DFT results

crystal; space group; method; density of states within about 0.4 eV of the Fermi energy [states/eV per atom]
SnNiMg14; Amm2; SCAN+rVV10; 0.381